Simulation summary

DFT (r2SCAN) run on Pt₃YB [P4mm], (101)-oriented surface, terminated by half a layer of YPt over B finished: E_vac − EF = 3.8 eV
r2SCAN with HSE06 band edges run on Ba3As2P4O16 [C2/c], C on O's site, site 8f at 0.16 0.43 0.34 finished: ZPL (h⁺ capture at q = -1) = 3.29 eV, structural relaxation energy after a defect of charge -1 captures a hole = 2.14 eV, mean energy of the phonons coupled to hole capture by a centre of charge -1 = 34 meV, lower bound on the Huang–Rhys factor S for hole capture in charge state -1 = 63.1, classical activation energy for non-radiative capture of a hole by the defect with charge -1 = 0.15 eV, Eem (radiative h⁺ capture, initial charge -1) = 1.15 eV
r2SCAN+rVV10 run on copper(II) thiocyanate (Cu(SCN)₂) [P-1], (101)-oriented surface, terminated by Cu(SCN)2 over Cu(SCN)2 finished: directionally averaged tensile surface stress = 0.0 N/m
DFT (r2SCAN) run on SrLiN [P4₂/mmc], (100)-oriented surface, terminated by half a layer of Sr₂N over Li₂N, from the bulk band edges finished: electron affinity = 1.2 eV
hybrid DFT (HSE06) run on monoclinic hafnium oxide, Nᵢ-Nᵢ (remark: N_i–N_i(-6) can rearrange into a lower defect; N_i–N_i(-6) is lower with its parts further apart; the host may rearrange around N_i–N_i(-6); N_i–N_i(-6) may not be converged; shallow levels aren't counted) finished: most negative thermodynamically stable charge state = -6 e
DFT (r2SCAN) run on FeAg₂F₆ [C2/m], (010)-oriented surface, terminated by Ag over 2 F finished: μ_loc (topmost Fe atoms) = 3.74 μB
DFT (r2SCAN) run on orthorhombic-I ZrO2 [Pbca], (011) surface, ending in Zr over 2 O finished: height of occupied surface states above the valence-band maximum (VBM) = 0.14 eV, directionally averaged tensile surface stress = 0.4 N/m
r2SCAN with HSE06 band edges run on clinoenstatite-type magnesium metagermanate, Mgᵢ (remark: further charges may be stable) finished: emission bandwidth at 300 K for hole capture by a center of charge 0 = 0.75 eV
DFT (r2SCAN) run on orthorhombic dicobalt phosphide finished: computed band gap Eg = 0.0 eV
r2SCAN with HSE06 band edges run on In6S7 [P21/m], S vacancy, site 2e at 0.24 0.25 0.23 (remark: further charges may be stable) finished: (2+/0) transition level above the valence band = 0.17 eV, (2+/0) transition level below the conduction band = 0.64 eV, (0/2-) transition level above the valence band = 0.70 eV, (0/2-) transition level below the conduction band = 0.11 eV
DFT (r2SCAN) run on scheelite-type SrMoO4 [I41/a], (101) surface, ending in Sr over O finished: directionally averaged tensile surface stress = -0.1 N/m
DFT (r2SCAN) run on Al₂Cr [Pnma], (013)-oriented surface, terminated by Al2Cr over Al2Cr finished: surface formation energy = 1.2 J m⁻²
r2SCAN with HSE06 band edges run on trirutile lithium hexafluorogermanate, Ga_Ge (remark: further charges may be stable) finished: (0/-) acceptor level above the valence band = 3.24 eV, (0/-) acceptor level below the conduction band = 5.57 eV
r2SCAN with HSE06 band edges run on BeZn₃Se₄ [I-42m], V_Se, in the growth that favours it most finished: defect formation enthalpy with the Fermi energy at midgap = 2.02 eV
DFT (r2SCAN) run on AgCd2AlO4 [I-42m], (110) surface, ending in O over 2 Cd, from the bulk band edges finished: electron affinity = 5.3 eV
r2SCAN+U run on VAlO₃ [P-1], (001)-oriented surface, terminated by V over 3 O finished: surface relaxation Δz of the outer V atoms (relative to the slab center, outward positive) = -0.47 Å